Calculated properties

K₃VO₂S₂ (P2₁/c)
functional: DFT (r2SCAN)
volume: 24 Å^3/atom

CaBePu₂N₄ (Cmcm)
functional: DFT (r2SCAN)
volume: 14 Å^3/atom

SrLaPt (P4/mmm)
functional: DFT (r2SCAN)
volume: 36 Å^3/atom

Y₂Rh₂Sn (Immm)
functional: DFT (r2SCAN)
volume: 21 Å^3/atom

SbAsS₃ (Pnma)
functional: r2SCAN+rVV10
volume: 24 Å^3/atom

Sc₄PdPt₂Au (R3̄m)
functional: DFT (r2SCAN)
volume: 18 Å^3/atom

La₂Pt₂Zn₁₅ (R3̄m)
functional: DFT (r2SCAN)
volume: 16 Å^3/atom

La6Al2N (Fm-3m)
functional: DFT (r2SCAN)
volume: 29 Å^3/atom